Computed values

Crystal, Symmetry, System, Method, Remark, Result
(110) ordered In0.5Al0.5N surface, I-42d, 6.6 Å thick layer, PW91, -, electron affinity (EA) 4.28 eV
MnCoB4, Pmm2, "Ga_Co defect, site fraction 1/4", MACE-MPA-0 (machine-learned potential), -, substitutional energy 2.42 eV
ordered Ta0.5Nb0.5Tc, -, "(110) slab, around 9 angstroms thick, outermost tantalum swapped out for hafnium", r²SCAN, doubtful, density of electronic states g(E) within roughly 0.2 eV on either side of the Fermi level 0.780 states/eV per atom
RhWO2S2, Cmmm, "(010) surface, 4.0 Å film", GGA-PBEsol, -, average nearest-neighbor distance 2.119 angstrom; geometric slab thickness excluding atomic radii 3.339 angstrom; shortest interatomic contact 1.996 angstrom
MgZn5O6, P3m1, "N_O defect (site 1 of 6), site fraction 1/24", GGA-PBE, -, "unit cell dimension a 3.273 angstrom; c-axis length 16.05 angstrom; doped-site bond distance d_avg, averaged over the 4 nearest neighbours 2.014 angstrom; relative change in volume per atom 0.407 %"
(010) TiGeO4 surface, Cmmm, 9.6 Å thick layer, GGA-PBEsol, -, electron affinity (EA) 6.73 eV
(10-10) Be2Mn surface, P6_3/mmc, 7.1 Å thick layer, PET-OMAD-S (machine-learned potential), -, surface energy σ 3.32 J m-2
BiVC2, P3m1, "freestanding sheet, number of layers: 2", vdW-DF-cx, doubtful, work function φ 4.46 eV
Li4ZrTiO6, C2, "Mg_Li defect (site 4 of 4), x_Mg = 25%", GGA-PBEsol, -, "unit cell dimension a 5.174 angstrom; lattice parameter b 9.005 angstrom; c-axis length 5.118 angstrom; doped-site bond distance d_avg, averaged over the 6 nearest neighbours 2.092 angstrom; relative change in volume per atom 1.534 %"
(10-10) ordered CsCl0.5Br0.5 surface, R-3m, 5.9 Å thick layer, GGA-PBE, -, surface energy σ 0.15 J m-2
(001) monoclinic InNbO4 surface, -, 5.1 Å thick layer, GGA-PBEsol, -, ionization potential 6.95 eV
Ta3Nb3C5N, Pm, -, MACE-MPA-0 (machine-learned potential), -, B0 258 GPa
Hf5C2N3, C2/m, "S_N defect (site 2 of 2), site fraction 1/9", MACE-MPA-0 (machine-learned potential), -, substitutional energy 1.51 eV
NbSiC2, P3m1, -, LAK, -, density of electronic states g(E) within roughly 0.4 eV on either side of the Fermi level 0.287 states/eV per atom
InGaAl4N6, Pm, -, SevenNet-0+D3(BJ) (machine-learned potential), -, ΔHf -1.08 eV per atom
Sr2HfSnO6, I4/m, -, DFT-LDA, -, unit cell dimension a 5.638 angstrom; c-axis length 8.158 angstrom; density 7.280 g cm⁻³; average nearest-neighbor distance 2.143 angstrom; shortest interatomic contact 2.037 angstrom